compound	symmetry	case	method	remark	result
Al<sub>7</sub>BN<sub>8</sub>	Cm	As-on-Al substitution, site 4b at 0.34 0.24 0.17, in the growth that favours it most	r2SCAN with HSE06 band edges	further charges may be stable	formation energy with Fermi level at valence band top (charge +2) -2.54 eV; formation energy with Fermi level at valence band top (charge +1) 0.88 eV; formation energy with Fermi level at valence band top (charge 0) 3.78 eV; formation energy with Fermi level at valence band top (charge -1) 8.22 eV; formation energy with Fermi level at valence band top (charge -2) 12.43 eV
cubic antiperovskite Ca<sub>3</sub>GeO	-	Fe-on-Ca substitution	r2SCAN with HSE06 band edges	-	transition level above valence band (0/-1) 0.10 eV; transition level below conduction band (0/-1) 0.39 eV
fluoro-tremolite Ca<sub>2</sub>Mg<sub>5</sub>Si<sub>8</sub>O<sub>22</sub>F<sub>2</sub>	-	(010) surface, terminated by a half layer of O over Ca, from the bulk band edges	HSE06	-	ionization energy 8.59 eV
ordered Mg<sub>0.2</sub>Zn<sub>0.8</sub>O	P3m1	F-on-O substitution, site 1b at 1/3 2/3 0.22	r2SCAN with HSE06 band edges	-	transition level above valence band (+1/0) 2.67 eV; transition level below conduction band (+1/0) 0.05 eV
α-Al2O3	R-3c	Al vacancy, in the growth that favours it most	r2SCAN with HSE06 band edges	further charges may be stable	formation energy with Fermi level in mid gap 0.91 eV
TbH<sub>2</sub>Br	R-3m	(0001) surface, terminated by Br over Tb, from the bulk band edges	HSE06	4f levels left out	electron affinity 3.20 eV
CdBeTe2	I-42d	(110) surface, ending in Te over CdBe	r2SCAN+rVV10	-	tensile surface stress averaged over directions 0.4 N/m
Mg4ZrN4	P-1	Zr vacancy	r2SCAN with HSE06 band edges	further charges may be stable	transition level above valence band (-3/-4) 2.40 eV; transition level below conduction band (-3/-4) 0.01 eV
AgMnSnS4	Imma	(110) surface, ending in half a plane of Ag over S	r2SCAN	-	work function 5.77 eV
CuAu-I ordered In<sub>0.5</sub>Ga<sub>0.5</sub>As	P-4m2	complex of a Si-on-Ga substitution and an In vacancy, an ordered alloy	HSE06	Si_Ga–v_In(-2) can rearrange into a lower defect; Si_Ga–v_In can rearrange into a lower defect; shallow levels aren't counted	lowest stable charge -2 e
Cu<sub>2</sub>HgSiSe<sub>3</sub>S	Pmn2<sub>1</sub>	configurationally random alloy	r2SCAN	-	energy of formation -0.38 eV/atom
ordered Hf<sub>0.5</sub>Zr<sub>0.5</sub>O<sub>2</sub>	I4<sub>1</sub>md	(101) surface, terminated by 2 O over 2 O and HfZr<sub>3</sub>, from the bulk band edges	HSE06	-	electron affinity 2.26 eV
C<sub>11</sub>H<sub>10</sub>Cl<sub>2</sub>CuIN<sub>2</sub>S<sub>2</sub>	P-1	(010) surface, terminated by H over S, C and CHS, from the bulk band edges	HSE06	-	electron affinity 1.88 eV
ordered Sr<sub>0.25</sub>Ca<sub>0.75</sub>O	Pm-3m	O vacancy, site 3d at 0.5 0 0, in the growth that favours it most	r2SCAN with HSE06 band edges	further charges may be stable	formation energy with Fermi level in mid gap -0.21 eV
Ba<sub>4</sub>B<sub>2</sub>ON<sub>4</sub>	Cmce	K-on-Ba substitution, site 8f at 0 0.19 0.31	r2SCAN with HSE06 band edges	further charges may be stable	unpaired electrons (charge 0) 1; unpaired electrons (charge -1) 0.00
low quartz (silicon(IV) oxide)	-	complex of a Mg-on-Si substitution and a S-on-O substitution	PBE0	-	binding energy (positive if they attract) (Mg_Si(-1) + S_O(0) → Mg_Si–S_O(-1)) 2.11 eV; binding energy (positive if they attract) (Mg_Si(-2) + S_O(0) → Mg_Si–S_O(-2)) 0.71 eV